rev-vdW-DF2 predicts that the transfer of one oxygen atom from O3* to the surface, leaving O2*, on Ru(0001) initially covered with 1.9 Cp rings/nm² (1.59 nm² cell) (remark: this method missed its lab check on clean surfaces' barriers; no saddle, as the path falls straight to the products; a reactant or product has no intact minimum) has a highest energy on the proposed pathway, relative to the vapour-phase reactant of -3.76 eV.

PBE0-D3(BJ)//ωB97X-D3(BJ) predicts that the gas-phase dissociative ionization e⁻ + BH(NH3) → B(NH3) + H⁺ + 2 e⁻ (remark: not checked against measurements; a ground state's spin is unsure) has a 0 K thermochemical threshold energy of 17.10 eV.